- orthorhombic titanium copper germanide (TiCuGe) [Pnma]: DFT-r2SCAN mean atomic volume 14.4 Å³ per atom